Simulation summary

1. Cd5ZnSSe5 (space group P3m1, trigonal): PBE0 strong-absorption edge at α = 10 × 10⁴ cm⁻¹ 3.572 eV, 589 nm reflectivity 18.23 %, n(589 nm) 2.490, extinction coefficient at 589 nm 0.002, n(193 nm) 2.438, extinction coefficient at 193 nm 1.630
2. MgZnSn2O6 (space group R3, rhombohedral): MACE-MPA-0 (machine-learned potential) single-crystal elastic constant C44 75.53 GPa, Poisson's ratio (Voigt–Reuss–Hill average) 0.297, longitudinal wave velocity of the polycrystalline aggregate 6.693 km/s, S-wave velocity of the polycrystalline material 3.597 km/s, Debye temperature from elastic wave velocities 528.0 K
3. VCo5Ga6 (space group Immm, orthorhombic): r2SCAN meta-GGA density 8.726 g/cc, avg. NN distance rNN 2.472 Å, a-axis lattice constant 4.073 Å, lattice constant b 5.845 Å, unit cell dimension c 12.21 Å, average nearest-neighbor distance at the 8-coordinate V site 2.570 Å
4. Co4CuSe8 (space group F-43m, cubic), (111) biaxial strain, ε = +0.5%: r2SCAN meta-GGA a-axis lattice constant 9.891 Å, density 6.390 g/cc, avg. NN distance rNN 2.344 Å, minimum distance from Se to its nearest neighbors 2.338 Å, longest center-to-vertex distance in the Se coordination polyhedron 2.394 Å, perpendicular strain ε⊥ along the (111) normal -0.562 %
5. MnRh2In (space group P4/mmm, tetragonal): HSE06 hybrid DFT density of states N(E) averaged over approximately EF ± 0.2 eV 0.192 states/eV per atom, spin polarisation in the vicinity of the Fermi level -15.65 %, maximum local spin moment 4.312 Bohr magnetons
6. Pd5Mg (space group P-62m): MACE-MPA-0 (machine-learned potential) isotropic shear modulus μ (Hill approximation) 40.67 GPa, VRH-averaged elastic modulus E 110.0 GPa, single-crystal elastic constant C11 182.9 GPa, single-crystal elastic constant C12 109.5 GPa, single-crystal elastic constant C13 78.04 GPa, single-crystal elastic constant C33 217.2 GPa
7. Ba2PtPdPb4 (space group Amm2): PBEsol+DMFT largest paramagnetic-state d-shell local moment at long times 0.011 Bohr magnetons, highest instantaneous on-site magnetic moment of the d electrons 0.634 Bohr magnetons, quasiparticle mass renormalization 1.002
8. CdSn4Te5 (space group I4/mmm, tetragonal): DFT (PBEsol) density of states N(E) averaged over approximately EF ± 0.2 eV 0.149 states/eV per atom
9. NbIr (space group P4/mmm, tetragonal): DFT-LDA Debye temperature from elastic wave velocities 370.9 K
10. KBa2O6Br (space group R-3, rhombohedral): GAM (remark: without LO-TO splitting) highest optical phonon frequency at Γ 631 1/cm
11. Ni2Cu3 (space group Immm, orthorhombic): DFT-LDA density of states N(E) averaged over approximately EF ± 0.2 eV 1.044 states/eV per atom, spin polarisation in the vicinity of the Fermi level -18.14 %, maximum local spin moment 0.099 Bohr magnetons
12. HfNi4Li (space group F-43m, cubic): r2SCAN meta-GGA bulk modulus K 168 GPa
13. Li2SOH2 (space group Pm): DFT (PBEsol) calculated band gap 3.5 eV
14. HgSiSe (space group P3m1), at 1 GPa: WC average volume per atom 21 Å^3/atom
15. RhAg3Cu4 (space group P2/m), +2.4% biaxial strain in the (001) plane: r2SCAN meta-GGA density of states N(E) averaged over approximately EF ± 0.2 eV 0.486 states/eV per atom, ΔE vs. the undeformed cell 11.67 meV/atom, direction-averaged in-plane stress σip (positive for tension) 5.095 GPa
16. FeS (space group P-6m2, hexagonal), lattice parameters set to TiS values: PBEsol+SOC total magnetic moment per atom 1.4 μB per atom
17. TaNbRh6 (space group P4/mmm, tetragonal): PET-OMAD-S (machine-learned potential) bulk modulus K 259 GPa
18. Nb5Ir7 (space group Pmm2, orthorhombic): MS-PBEl calculated band gap 0.0 eV
19. NbMnRuGa (space group F-43m, cubic), (001) biaxial strain, ε = -4.5%: MACE-MPA-0 (machine-learned potential) average volume per atom 14 Å^3/atom
20. Ni6PtPd (space group Cm, monoclinic): r2SCAN meta-GGA average volume per atom 12 Å^3/atom
21. Pt3S2Se2Te2 (space group P3m1): r2SCAN+D3(BJ) a-axis lattice constant 3.787 Å, unit cell dimension c 15.27 Å, density 9.300 g/cc, avg. NN distance rNN 2.527 Å
22. Pb2SiC (space group R3m, rhombohedral), pressure: 1 GPa: r2SCAN+rVV10 density of states N(E) averaged over approximately EF ± 0.2 eV 0.286 states/eV per atom
23. C6H11AuCl2S3 (space group P212121, orthorhombic), uniaxially strained by -1% along [001]: r2SCAN+D3(BJ) calculated minimum direct energy gap 3.608 eV
24. TaNb2MoS8 (space group P-6m2, hexagonal): rev-vdW-DF2 density of states N(E) averaged over approximately EF ± 0.4 eV 0.536 states/eV per atom
25. BaCuO2 (space group Cmmm, orthorhombic): PBEsol+DMFT largest paramagnetic-state d-shell local moment at long times 0.789 Bohr magnetons, highest instantaneous on-site magnetic moment of the d electrons 0.919 Bohr magnetons
26. GeS2 (space group I-42d, tetragonal), (100) biaxial strain, ε = +2%: DFT-LDA ΔE vs. the undeformed cell 3.916 meV/atom, direction-averaged in-plane stress σip (positive for tension) 1.394 GPa
27. Sc3FeN (space group Pm-3m, cubic): DFT (PBEsol) average volume per atom 16 Å^3/atom
28. Mo2RhCo (space group P4/mmm, tetragonal): HSE06 hybrid DFT average volume per atom 13 Å^3/atom
29. Y4AsP2Sb (space group Imma, orthorhombic), Imma configuration, 62% heteroatomic pairs: r2SCAN-L (remark: doubtful: it includes the strain energy of another functional's geometry) E − E(Cmmm ordering) 18.14 meV/atom
30. CaLaGaPb (space group Amm2, orthorhombic): PET-OMat-S (machine-learned potential) average volume per atom 31 Å^3/atom
31. PbZn4Te5 (space group R-3m, rhombohedral), pressure: 4 GPa: HSE06 hybrid DFT density of states N(E) averaged over approximately EF ± 0.2 eV 0.149 states/eV per atom
32. In2Hf2O7 (space group C2/m, monoclinic): LAK (remark: doubtful: it includes the strain energy of another functional's geometry) heat of formation -2.9 eV/atom